DFT results

compound	system	functional	remark	gallium-69 contact hyperfine constant [MHz]	Ga-69 dipolar hyperfine constant A_dip (A∥ = A_iso + 2A_dip) [MHz]
GaN (gallium nitride)	Be_Ga–V_Ga center, charge -1, spin 3/2, about C1 symmetry, nucleus: Ga with 4 N at 1.93 to 1.96 Å, 4.75 Å from the atom with the most spin	DFT-HSE06	the isotropic part lacks core polarization	-32.7	0.38